r²SCANh run on strontium pyrotantalate (Sr₂Ta₂O₇) in Cmcm, orthorhombic (remark: without LO-TO splitting) finished: highest zone-center phonon frequency = 892 cm-1
r²SCANh run on Zn2GeSiP4 in I-4 (remark: without LO-TO splitting) finished: highest zone-center phonon frequency = 481 cm-1
r²SCANh run on BaYCuS3 in Cmcm (remark: without LO-TO splitting) finished: highest zone-center phonon frequency = 320 cm-1
r²SCAN+U run on Magnéli phase V₆O₁₁ (remark: without LO-TO splitting) finished: highest zone-center phonon frequency = 757 cm-1
r2SCAN run on MgAl₂SiN₄ in Pmn2₁, orthorhombic (remark: without LO-TO splitting) finished: highest zone-center phonon frequency = 890 cm-1
r²SCANh run on SrTi₂O₅ in Pnma, orthorhombic (remark: without LO-TO splitting) finished: highest zone-center phonon frequency = 933 cm-1
PBE0 run on cesium tetrafluoroaurate (CsAuF₄) in Immm, orthorhombic (remark: without LO-TO splitting) finished: highest zone-center phonon frequency = 599 cm-1
r2SCAN run on SrCa₂AlN₃ in P2₁/c, monoclinic (remark: without LO-TO splitting) finished: highest zone-center phonon frequency = 682 cm-1